DFT results

tetragonal AlGe2In (P4/mmm, no. 123) by BEEF-vdW (remark: without LO-TO splitting) → ω_max(Γ) 189 cm-1
cubic LaPd2 (Fd-3m, no. 227) by DFT-r2SCAN → V/N 20.0 Å³/atom
monoclinic CdCu2GeSe3Te (Cm, no. 8) by TPSS (remark: doubtful: it includes the strain energy of another functional's geometry) → heat of formation -0.24 eV atom⁻¹
Sr3CaLi2 (P4/mmm) by DFT-r2SCAN → V/N 42.6 Å³/atom
monoclinic VP4 (vanadium tetraphosphide) (C2/c, no. 15) by DFT-r2SCAN (remark: without LO-TO splitting) → ω_max(Γ) 499 cm-1
cubic CrGe (chromium monogermanide) (P213, no. 198), (001) in-plane biaxial strain of +1.5%, no out-of-plane cell relaxation by DFT-PBEsol → magnetic moment per atom 0.42 μB per atom
orthorhombic Al2As5B2Ga (Imm2, no. 44) by DFT-PBEsol → Hill-averaged shear modulus G_H 55.44 GPa, Young's modulus (Voigt–Reuss–Hill average) 138.1 GPa, ν (Hill average) 0.245, theoretical Vickers hardness (H_v, empirical model) 8.372 GPa, longitudinal wave velocity of the polycrystalline aggregate 5.978 km/s
tetragonal FIRb (I4/mmm, no. 139) by PET-MAD-S 1.6 (machine-learned potential) → V/N 30.3 Å³/atom
hexagonal C2Mg4SbSn (P-6m2, no. 187) by HSE12s → density of electronic states g(E) within roughly 0.2 eV on either side of the Fermi level 0.484 states/eV per atom
Cu2Al2SeSTe2 (C2) by DFT-r2SCAN → smallest first-neighbour distance of tellurium 2.564 Å, maximum distance from Te to its first-shell neighbors 2.599 Å
monoclinic Al2GaN4Sc (P2/m, no. 10) by DFT-HSE06 → theoretical energy gap 2.89 eV
trigonal AlN2Sc (P-3m1, no. 164) by DFT-PBEsol → C33 531.1 GPa, C44 161.5 GPa, ν (Hill average) 0.207, longitudinal wave velocity of the polycrystalline aggregate 10.36 km/s, transverse acoustic velocity v_T in polycrystalline form 6.293 km/s, Θ_D (elastic) 968.7 K
LaSeCl (F-43m) by DFT-PBEsol → bulk modulus B_0 59 GPa
Cu2CaSnSe3S (Cm) by DFT-HSE06 (remark: doubtful) → direction-averaged hole mass m_h (harmonic mean) 0.619 m₀
rhombohedral Ba2SeTe (R3m, no. 160) by DFT-r2SCAN → ΔE relative to R-3m 89.31 meV/atom
tetragonal MgRbSb (P4/nmm, no. 129) by DFT-r2SCAN → heat of formation -0.74 eV atom⁻¹
Li4AuBr5 (R3m) by DFT-HSE06 → theoretical direct band gap 2.577 eV
cubic MgPdRhY (F-43m, no. 216) by sX-LDA → theoretical energy gap 0.00 eV
V4GaC2P (P-6m2) by DFT-PBEsol → density of electronic states g(E) within roughly 0.2 eV on either side of the Fermi level 0.501 states/eV per atom, Hill-averaged shear modulus G_H 142.3 GPa, Young's modulus (Voigt–Reuss–Hill average) 348.2 GPa, C11 369.1 GPa, C12 96.53 GPa, C13 152.0 GPa
cubic Ba3NPt (Pm-3m, no. 221) by DFT-r2SCAN → heat of formation -0.50 eV atom⁻¹
rhombohedral ZnO (zinc oxide) (R3m, no. 160) by DFT-PBEsol → theoretical direct band gap 0.679 eV [experiment: ZnO (wurtzite, P63mc): band gap 3.4 eV (300 K)]
monoclinic BiGaK2O4 (P2/m, no. 10) by DFT-r2SCAN → V/N 14.8 Å³/atom
orthorhombic PtTa4 (Fmmm, no. 69) by DFT-r2SCAN → lattice parameter along the a axis 3.580 Å, b lattice parameter 4.387 Å, lattice constant c 22.18 Å, mass per unit volume 17.52 g cm⁻³, mean nearest-neighbour (NN) spacing 2.783 Å, average distance between Ta and its 14 nearest neighbours 3.040 Å
MgCdZnO3 (Cm) by r2SCAN+D3(BJ) → heat of formation -1.89 eV atom⁻¹
PbGe2Br6 (C2/m) by DFT (LDA) (remark: doubtful: it relaxed to a cell whose proportions differ from the given one's by over 8%) → Θ_D (elastic) 110.9 K
trigonal LaNSc2Se2 (P-3m1, no. 164) by DFT-HSE06 → C33 190.3 GPa, C44 78.68 GPa, ν (Hill average) 0.270, longitudinal wave velocity of the polycrystalline aggregate 5.518 km/s, transverse acoustic velocity v_T in polycrystalline form 3.095 km/s, Θ_D (elastic) 385.1 K
monoclinic Ga2In2S5Se (C2, no. 5), uniaxially strained by -4.5% along [100] by SCAN0 → theoretical direct band gap 2.080 eV
Ba2CrO4 (I4/mmm), on the lattice of Ba2MoO4 by DFT-PBEsol → mean nearest-neighbour (NN) spacing 2.174 Å, ⟨d_NN⟩ (Cr site, 6-fold coordination) 1.963 Å
rhombohedral In4NP3 (R3m, no. 160), (0001) in-plane biaxial strain of +2% by DFT-r2SCAN → E_strain 8.240 meV/atom, avg. in-plane stress (+ = tension) 2.793 GPa
orthorhombic ScSi2 (scandium disilicide) (Cmcm, no. 63) by PET-OMat-S (machine-learned potential) → lowest zone-centre optic mode frequency (negative when imaginary) 147.7 cm-1
Mg4NbS5 (I4/m) by DFT-PBEsol → Θ_D (elastic) 447.9 K
cubic AgCaGaZn (F-43m, no. 216) by DFT-PBEsol → V/N 18.7 Å³/atom